With r²SCAN, we obtain for AuAsS$_{4}$ (C2/c) a computed minimum vertical band gap of 1.104 eV.

With GLLB-SC, we obtain for chalcopyrite AgAlS$_{2}$ (I-42d) (+4.5% shear deformation between [110] and [001]) an electron band mass of 0.25 mₑ.

Calculations on C$_{4}$H$_{8}$N$_{2}$O$_{2}$Se (P-1) (ε_[010] = +1.5%, uniaxial) with r2SCAN+D3(BJ) yield a computed minimum vertical band gap of 2.712 eV.

With GGA-PBEsol, we obtain for Fe$_{8}$RuNi (P3m1) a net magnetization of 0.07 μB/atom.